Computed values

Calculations on La on Hf's site in HfO2 (space group Pca21) (charge 0, spin 1/2, about C1 symmetry, nucleus: O with 1 O at 2.08 Å, 2 Hf at 2.09 to 2.10 Å and 1 La at 2.32 Å, with the most spin) with r²SCAN on HSE06 geometries (remark: a lower, rearranged state exists; the electron may be partly the host's own) yield an e²qQ/h for ¹⁷O of -8.00 MHz and an atomic spin population (Voronoi partitioning) of 0.487 electrons.

With GGA-PBEsol, we obtain for Mn/graphene (single adatom) at 3% biaxial tension (remark: the same calculation in r2SCAN+rVV10 missed its lab check on barriers; a closer site of lower spin may have been missed) an adatom migration barrier for hopping in the most favourable direction of 0.124 eV.

With HISS, we obtain for interstitial hydrogen in amorphous indium gallium tin oxide (In:Ga:Sn = 4:1:1) (number of atoms: 155, sample index: 2, Fermi level: CBM, reference: ½H$_2$) (remark: a learned potential made the glass; not checked against measurements; includes a lasting rearrangement of the glass) a formation energy of a hydroxyl with two nearby trapped electrons at the most stable site in charge state -1 of -0.87 eV.

Calculations on the etch step (*O)2SiF2 + SF4(g) → (*O)SiF3 + *OSF3 (SF4 breaking the Si-O back bond; once the site has reacted with 1 HF) on a-SiO$_2$ surface with OH coverage of 4.1 nm⁻² (at the Si atom initially bonded to two F (1.57, 1.58 Å) and two O (1.59, 1.61 Å), 1.61 Å bond cleaved, 1.45 nm² surface cell) with rev-vdW-DF2//r²SCAN+rVV10 (remark: not checked against measurements; one patch of a glass that a learned potential made; one site of one small amorphous model; the surface is metastable, as it has a lower form) yield an adsorption energy E$_{ads}$ before reaction (negative = exothermic) of -0.56 eV, a product energy relative to the separated reactants of -0.32 eV and a ΔE$_{rxn}$ (separated reactants → product, best site found) of -0.72 eV.

With B2GP-PLYP-D3(BJ)//ωB97X-D3(BJ), we obtain for the gas-phase ion-pair formation e⁻ + Ni(allyl)(hfac) → Ni(allyl)⁺ + hfac⁻ + e⁻ (hfac: hexafluoroacetylacetonato) (remark: not checked against measurements) a thermochemical reaction threshold ΔE(0 K) of 7.22 eV.

With HSE06 on r²SCAN geometries, we obtain for a Zn atom (bonded to 4 O; 2.97 Å from the defect) at an O vacancy (charge +2; the missing O was bonded to 2 In and 2 Zn; nearest metals In at 2.4 Å, In at 2.7 Å, Zn at 2.7 Å, Zn at 2.7 Å and Zn at 2.7 Å) in amorphous indium zinc oxide with an atomic In:Zn ratio of 1:1 (remark: such values missed their lab check; a learned potential made the glass) a ⁶⁷Zn quadrupolar coupling constant C_Q of 23.5 MHz.

Calculations on a Ga atom (bonded to 5 O; 3.47 Å from the defect) at an O vacancy with one H 2.0 Å away (charge -1; as H on metal; the missing O was bonded to 3 Ga; the metals nearest to the vacant site are Ga at 1.2 Å, Ga at 1.5 Å, Ga at 2.9 Å, Ga at 3.3 Å and Ga at 3.5 Å) in amorphous gallium zinc oxide with an atomic Ga:Zn ratio of 5:1 with HSE06 on r²SCAN geometries (remark: such values missed their lab check; a learned potential made the glass; metals trap two of the electrons; includes a lasting rearrangement of the glass) yield a ⁷¹Ga quadrupolar coupling constant C_Q of 12.2 MHz.

With LC-ωPBE-D3(BJ)/SMD//B3LYP-D4 with no outer waters, we obtain for the aqueous conversion of [Hf(C3H2O4)(OH)(H2O)5]⁺ (square antiprismatic, singlet, ligand bound by 2 carboxyl O) to [Hf(C3H2O4)(OH)(H2O)3]⁺ (octahedral, singlet, ligand bound by 2 carboxyl O) (balanced by liquid water; ligand, in any protonation state: malonate) (remark: not checked against measurements) a standard free energy change ΔG° at 25 °C of -22.5 kJ/mol.

Calculations on a stepped Ir(100) surface with a single Nb adatom at a close-packed step with transition-state theory on r²SCAN+rVV10 (remark: this method missed its lab check on barriers) yield an interlayer mass-transport rate per path, hopping mechanism, downward, at 25 °C of 5.5e-22 s⁻¹, an interlayer mass-transport rate per path, hopping mechanism, downward, at 100 °C of 3.2e-15 s⁻¹, an interlayer mass-transport rate per path, hopping mechanism, downward, at 250 °C of 1.7e-07 s⁻¹ and an interlayer mass-transport rate per path, hopping mechanism, downward, at 400 °C of 0.0032 s⁻¹.

With r²SCAN with HSE06 band edges, we obtain for Sn on Al's site in Al8SbAs7 (space group F-43m) (an ordered alloy, on the 16e site with 4 As neighbours at a mean 2.48 Å) (remark: a further charge may be stable; this method missed its lab check) an upper limit of the stable charge-state range of 1 e and a lowest value of q among the stable charge states of 0.00 e.

Calculations on polar orthorhombic Hf$_{0.5}$Zr$_{0.5}$O$_2$ (space group Pca2_1) with 3.12% of the cations replaced by Sr and 6.25% by Ta (mechanically free, single Zr$_{15}$Hf$_{14}$Ta$_2$SrO$_{64}$ SQS, monodomain, long axis as 1, polarization as 3, sign of P taken from the fluorite reference) with r²SCAN+rVV10 (remark: not checked against measurements) yield an elastic constant C$_{11}$ of 375 GPa, an elastic constant C$_{22}$ of 389 GPa, an elastic constant C$_{33}$ of 373 GPa, an elastic constant C$_{23}$ of 128 GPa, an elastic constant C$_{13}$ of 112 GPa and an elastic constant C$_{12}$ of 148 GPa.

Calculations on the Si-H bond of SiF$_3$-H broken by aqueous HF$_2$⁻ in the presence of NH$_4$⁺ (associative mechanism, not the lowest pathway located, 3 additional explicit waters, preformed etchant complex at 1 mol/L) with DLPNO-CCSD(T)/CBS//B3LYP-D4 plus ωB97M-V/SMD solvation (remark: this method missed its lab check; rough, as a constrained structure stands in for a saddle) yield a ΔG‡ at 25 °C (maximum rise in G from the reactants or any prior minimum) of 37.1 kJ/mol.

Calculations on diffusion of interstitial He in Ni$_2$Si (dinickel silicide) (space group #62) (highest TS for [010] diffusion, He coordination: 3 Ni + 1 Si) with r2SCAN meta-GGA yield a shortest He-Ni interatomic distance of 1.75 Å, a shortest He-Si interatomic distance of 2.07 Å, a distance from He to the nearest ideal Ni lattice site of 1.37 Å and a helium hopping distance of 1.25 Å.

With r²SCAN+rVV10, we obtain for a free-standing (001) slab of antipolar orthorhombic (Pbca) HfO$_2$ with 6 cation layers (indexed using lattice constants 10.0 × 5.2 × 5.0 Å, uncoated, 1 V_O and 2 Hf-site Gd per lateral cell of 52 Å², dopants confined to the outermost cation plane) (remark: not checked against measurements; the k-mesh can miss a band edge; 4f levels left out) a dopant-side surface ionization potential of 5.30 eV, an IE (face away from the dopants) of 7.08 eV, an electron affinity E$_{ea}$ of the film face nearer the dopant atoms of 1.75 eV, an electron affinity of the far surface of 3.53 eV and a computed band gap E$_g$ (counting any surface states) of 3.55 eV.

Calculations on AlP:Sn (F-43m, [Sn] = 1.5×10²¹ cm⁻³, 6.25% of the Al sublattice) (periodic dopants in the neutral charge state, lattice vectors of the r2SCAN-relaxed undoped host, spin-orbit effects omitted) with LAK on r²SCAN geometries (remark: not checked against measurements) yield an electron Fermi energy (E$_F$ − E$_c$) with the donors replaced by host atoms and their electrons compensated by jellium of 0.479 eV.

With r2SCAN meta-GGA, we obtain for an O atom (bonded to 2 In and 1 Ga; 2.89 Å from the defect) at an O vacancy (charge +2; the missing O was bonded to 3 In and 1 Ga; nearest metals Ga at 1.8 Å, In at 2.1 Å, In at 2.1 Å, In at 2.6 Å and Ga at 3.8 Å) in amorphous indium gallium oxide with an atomic In:Ga ratio of 2:1 (remark: not checked against measurements; a learned potential made the glass; includes a lasting rearrangement of the glass; without the cell's charged background, about 0.2 eV higher per unit of positive charge; with the core hole its sign may differ) a ΔE$_B$(O 1s, initial state) with respect to the pristine-film O average of -0.86 eV and a defect-induced initial-state shift in the O 1s binding energy of the same atom of -0.31 eV.

With RPBE//r²SCAN+rVV10, we obtain for the etch step (*Si)3SiF + NF3(g) → (*Si)2SiF2 + *Si(NF2) (NF3 breaking the Si-Si back bond) on Si(111) whose top-layer Si atoms each carry one F (1.15 nm² slab cell) (remark: r2SCAN+rVV10 missed its lab check on barriers; a lower path may exist; a structure isn't fully relaxed; the path was followed in a higher electronic state; the saddle covers only part of the step) an E$_{TS}$ relative to the separated reactants of 0.99 eV.

Calculations on magnesium and germanium co-doped zinc blende AlN, 16.7 at.% Mg and 16.7 at.% Ge on the cation sublattice (zero external stress, random alloy modelled by one Al$_{32}$Mg$_8$Ge$_8$N$_{48}$ SQS) with r²SCAN+rVV10 (remark: not checked against measurements) yield an a of 4.424 Å.

With r²SCAN+rVV10 with HSE06 band edges, we obtain for the point defect Cl$_{As}$ in ordered AlSb$_{0.75}$As$_{0.25}$ (space group #215) (atomically ordered alloy) (remark: spin-orbit coupling matters here, and is left out) a transition level (2+/0) above E$_v$ of 0.83 eV and a transition level (2+/0) below E$_c$ of 0.59 eV.

Calculations on a F$_{O}$-N$_{O}$ pair in sinoite (disilicon dinitride oxide) (ground-state structure at each charge state q) with r2SCAN meta-GGA (remark: not checked against measurements) yield a donor level (+/0) above E$_v$ of 0.83 eV, a dε(+1/0)/dP, referenced to the VBM of 11 meV/GPa and a pressure dependence of the (+1/0) level depth below E$_C$, d(E$_C$ − E$_T$)/dP of 56 meV/GPa.

Calculations on the band of the rock of CH3 bonded to N (mixed with the antisymmetric N-C stretch of CH3 bonded to N; the 3rd highest in wavenumber of 3 such; 2 modes per cell) at the reacting site before the step NMe2* + H* → HNMe2 (earlier: HNMe2 dissociates at a bond to H) on uncovered (0001) face of ruthenium (1.0 nm² per periodic cell) with r²SCAN+rVV10 yield a share of the assigned vibration in the band of 69 %.

With HSE06//r²SCAN+rVV10, we obtain for a lone Co adatom on an octahedrally coordinated (1T) HfSe$_2$ monolayer (remark: the same calculation in r2SCAN+rVV10 missed its lab check on barriers; the program warned about an electronic state; may depend on the cell and k-mesh; functionals disagree on its spin) an adatom migration barrier for hopping in the most favourable direction of 0.453 eV.

With ωB97X-D3(BJ), we obtain for the saddle point for gas-phase formation of Sn(GeH$_2$CH$_3$)(CH$_3$)$_3$ from Sn(CH$_3$)$_4$ and GeH$_2$ by insertion (reaction path with 2S+1 = 1) an imaginary frequency ν‡ (absolute value) of 212 cm-1 and an overall charge on the first reactant's atoms by Hirshfeld (stockholder) partitioning of 0.12 e.

With RPBE//rev-vdW-DF2, we obtain for the reaction AlH3(N(CH3)3)* → AlH2(N(CH3)3)* + H* on Al/Ir-terminated IrAl(110) precovered with 15.6 Ir per nm² (slab cell with a surface area of 1.02 nm²) (remark: a bond is so stretched that an adsorbate may be little more than its pieces; an adsorbed state may be short-lived; it may split as it lands) an E$_a$ from the adsorbed reactant of 0.06 eV.